First-principles data

* TaPdAu (Imm2, #44): r²SCAN worst-axis ρ_0λ 30.6 ×10⁻¹⁶ Ω m²
* Ti4RhIr (P4/mmm, #123): r²SCAN worst-axis ρ_0λ 24.4 ×10⁻¹⁶ Ω m²
* Sc4C2ON (I-4m2, #119): r²SCAN worst-axis ρ_0λ 20.5 ×10⁻¹⁶ Ω m²
* Sc2Ni2Sn (Cmmm, #65): r²SCAN worst-axis ρ_0λ 21.1 ×10⁻¹⁶ Ω m²
* CaMg3Ni (Cmmm, #65): r²SCAN worst-axis ρ_0λ 15.9 ×10⁻¹⁶ Ω m²
* SrPd2Al10 (Cmcm, #63): r²SCAN worst-axis ρ_0λ 27.2 ×10⁻¹⁶ Ω m²
* Y3C5 (P4/mmm, #123): r²SCAN worst-axis ρ_0λ 92.7 ×10⁻¹⁶ Ω m²
* Ca6Pd2N (P21/c, #14): r²SCAN worst-axis ρ_0λ 47.2 ×10⁻¹⁶ Ω m², transport spin polarisation -7 %
* CaMg4Zn2 (R-3m, #166): r²SCAN worst-axis ρ_0λ 17.3 ×10⁻¹⁶ Ω m²
* La3NiPd3 (Imm2, #44): r²SCAN worst-axis ρ_0λ 31.0 ×10⁻¹⁶ Ω m²
* Fe3Ir (P63/mmc, #194): r²SCAN worst-axis ρ_0λ 14.3 ×10⁻¹⁶ Ω m²
* Ce2Ni5B4 (C2/m, #12): r²SCAN worst-axis ρ_0λ 33.2 ×10⁻¹⁶ Ω m²
* Ta2Pd9Al (P4/mmm, #123): r²SCAN worst-axis ρ_0λ 39.9 ×10⁻¹⁶ Ω m²
* Y12In3Al (P4/mmm, #123): r²SCAN worst-axis ρ_0λ 32.6 ×10⁻¹⁶ Ω m², transport spin polarisation 5 %
* CuV2Te4 (Pm, #6): r²SCAN worst-axis ρ_0λ 63.6 ×10⁻¹⁶ Ω m², transport spin polarisation -40 %
* Ba2AuAl4Ge3 (P-4m2, #115): r²SCAN worst-axis ρ_0λ 108 ×10⁻¹⁶ Ω m²
* Mg5Ag6Ga (Immm): r²SCAN worst-axis ρ_0λ 13.1 ×10⁻¹⁶ Ω m²
* Ca3IrCu (Pmmn): r²SCAN worst-axis ρ_0λ 42.6 ×10⁻¹⁶ Ω m²
* La2IrSi2 (C2/m, #12): r²SCAN worst-axis ρ_0λ 32.4 ×10⁻¹⁶ Ω m²
* Fe9Ir3B4 (Pm, #6): r²SCAN worst-axis ρ_0λ 21.8 ×10⁻¹⁶ Ω m², transport spin polarisation 38 %
* TiNi3Al2 (P-3m1, #164): r²SCAN worst-axis ρ_0λ 17.2 ×10⁻¹⁶ Ω m²
* MnRh4 (I4/m): r²SCAN worst-axis ρ_0λ 10.7 ×10⁻¹⁶ Ω m²
* Hf2CN (P4/mmm, #123): r²SCAN worst-axis ρ_0λ 11.6 ×10⁻¹⁶ Ω m²
* VMn2Si6 (C222): r²SCAN worst-axis ρ_0λ 231 ×10⁻¹⁶ Ω m²
* Sr3Hf2ZrAs6 (C2/m, #12): r²SCAN worst-axis ρ_0λ 112 ×10⁻¹⁶ Ω m²
* LaCu2Sn (P63/mmc, #194): r²SCAN worst-axis ρ_0λ 17.9 ×10⁻¹⁶ Ω m²
* La2Pd2In (P4/mbm): r²SCAN worst-axis ρ_0λ 19.4 ×10⁻¹⁶ Ω m²
* Ca2Pt4AlGe3 (P-4m2, #115): r²SCAN worst-axis ρ_0λ 34.9 ×10⁻¹⁶ Ω m²
* Mg3Ag2In3 (R32): r²SCAN worst-axis ρ_0λ 17.5 ×10⁻¹⁶ Ω m²
* YPd6Cu6 (Immm): r²SCAN worst-axis ρ_0λ 18.3 ×10⁻¹⁶ Ω m²
* LiIrSb (P4/nmm): r²SCAN worst-axis ρ_0λ 23.0 ×10⁻¹⁶ Ω m²
* Hf3Zr2Al (Cmmm, #65): r²SCAN worst-axis ρ_0λ 18.8 ×10⁻¹⁶ Ω m²